MgRh5In4 intermetallic in P4/mmm | DFT-r2SCAN | spectral width of the indefinite-permittivity range 0.00 eV | mean interband ε″ (800–2500 nm) 24
LaYNi2 in Pmc21 | DFT-r2SCAN | spectral width of the indefinite-permittivity range 0.00 eV | mean interband ε″ (800–2500 nm) 40
La4MgZn2Al in R-3m | DFT-r2SCAN | spectral width of the indefinite-permittivity range 0.00 eV | mean interband ε″ (800–2500 nm) 30
scandium zirconium rhodium telluride Sc3Zr3RhTe2 in P-62m | DFT-r2SCAN | spectral width of the indefinite-permittivity range 0.00 eV | mean interband ε″ (800–2500 nm) 37
NbW intermetallic in P4/nmm | DFT-r2SCAN | spectral width of the indefinite-permittivity range 0.00 eV | mean interband ε″ (800–2500 nm) 33
Ni2PdTe3 in P21/m | r2SCAN+rVV10 | spectral width of the indefinite-permittivity range 0.00 eV | mean interband ε″ (800–2500 nm) 39
Tm2Pd2Pb intermetallic in P4/mbm | DFT-r2SCAN | spectral width of the indefinite-permittivity range 0.00 eV | mean interband ε″ (800–2500 nm) 35
Sr2CaAu4Al3 intermetallic in P-4m2 | DFT-r2SCAN | spectral width of the indefinite-permittivity range 0.00 eV | mean interband ε″ (800–2500 nm) 46
yttrium platinum germanide Y2Pt3Ge in R-3m | DFT-r2SCAN | spectral width of the indefinite-permittivity range 0.00 eV | mean interband ε″ (800–2500 nm) 38
calcium nickel arsenide Ca2Ni6As5 in I4/mmm | DFT-r2SCAN | spectral width of the indefinite-permittivity range 0.00 eV | mean interband ε″ (800–2500 nm) 27
yttrium cobalt phosphide YCoP in I4_1md | DFT-r2SCAN | spectral width of the indefinite-permittivity range 0.00 eV | mean interband ε″ (800–2500 nm) 32
La3SbSe2 in P-3m1 | r2SCAN+rVV10 | spectral width of the indefinite-permittivity range 0.00 eV | mean interband ε″ (800–2500 nm) 6.9
MgNi3Zn2 intermetallic in P4/mmm | DFT-r2SCAN | spectral width of the indefinite-permittivity range 0.00 eV | mean interband ε″ (800–2500 nm) 29
TiTa3Co2 intermetallic in Fmm2 | DFT-r2SCAN | spectral width of the indefinite-permittivity range 0.00 eV | mean interband ε″ (800–2500 nm) 59
barium palladium silicide BaPd2Si in Pmmn | DFT-r2SCAN | spectral width of the indefinite-permittivity range 0.20 eV | mean interband ε″ (800–2500 nm) 21
Ti3NbAu2C2 in P3m1 | DFT-r2SCAN | spectral width of the indefinite-permittivity range 0.00 eV | mean interband ε″ (800–2500 nm) 49
LaPd4CuGa2 intermetallic in R-3m | DFT-r2SCAN | spectral width of the indefinite-permittivity range 0.00 eV | mean interband ε″ (800–2500 nm) 45
Hf3Cu2Zn9 in Immm | DFT-r2SCAN | spectral width of the indefinite-permittivity range 0.00 eV | mean interband ε″ (800–2500 nm) 41
Zr6IrSe2 in P-62m | DFT-r2SCAN | spectral width of the indefinite-permittivity range 0.00 eV | mean interband ε″ (800–2500 nm) 47
Ca4YIn5 intermetallic in P4/mmm | DFT-r2SCAN | spectral width of the indefinite-permittivity range 0.00 eV | mean interband ε″ (800–2500 nm) 21
AsNi2PSr in I4mm | DFT-r2SCAN | spectral width of the indefinite-permittivity range 0.00 eV | mean interband ε″ (800–2500 nm) 24
CaIrZn intermetallic in Imma | DFT-r2SCAN | spectral width of the indefinite-permittivity range 0.00 eV | mean interband ε″ (800–2500 nm) 38
SrCuAg in P-6m2 | DFT-r2SCAN | spectral width of the indefinite-permittivity range 0.00 eV | mean interband ε″ (800–2500 nm) 18
Rh5PdSn3 intermetallic in P6_3/mcm | DFT-r2SCAN | spectral width of the indefinite-permittivity range 0.00 eV | mean interband ε″ (800–2500 nm) 37
Mg4Pt15Sn intermetallic in P4/mmm | DFT-r2SCAN | spectral width of the indefinite-permittivity range 0.00 eV | mean interband ε″ (800–2500 nm) 41
AsS2Te3Y6 in C2/m | r2SCAN+rVV10 | spectral width of the indefinite-permittivity range 0.75 eV | mean interband ε″ (800–2500 nm) 20
V2Ni6Pt intermetallic in C2/m | DFT-r2SCAN | spectral width of the indefinite-permittivity range 0.00 eV | mean interband ε″ (800–2500 nm) 56
Y3ScRh4 intermetallic in P4/mmm | DFT-r2SCAN | spectral width of the indefinite-permittivity range 0.00 eV | mean interband ε″ (800–2500 nm) 33
calcium nickel arsenide CaNi4As2 in P4_2/mnm | DFT-r2SCAN | spectral width of the indefinite-permittivity range 0.00 eV | mean interband ε″ (800–2500 nm) 41
Ca2Pt2In3 intermetallic in C2/m | DFT-r2SCAN | spectral width of the indefinite-permittivity range 0.00 eV | mean interband ε″ (800–2500 nm) 33
Ni6Zn5In intermetallic in Immm | DFT-r2SCAN | spectral width of the indefinite-permittivity range 0.00 eV | mean interband ε″ (800–2500 nm) 23
Sr2Pt2Al intermetallic in Fdd2 | DFT-r2SCAN | spectral width of the indefinite-permittivity range 0.00 eV | mean interband ε″ (800–2500 nm) 38